Computed values

With ωB97X-D3(BJ), we obtain for the ZrCl4 + GeH4 → ZrHCl3 + GeH3Cl TS (ligand exchange, gas phase) (singlet PES) a Zr-Cl distance (breaking bond) of 2.58 Å, a Zr-Cl Mayer bond order (breaking bond) of 0.54, a Ge-H distance (breaking bond) of 1.86 Å, a Ge-H Mayer bond order (breaking bond) of 0.35, a Zr-H distance (forming bond) of 1.91 Å and a Zr-H Mayer bond order (forming bond) of 0.55.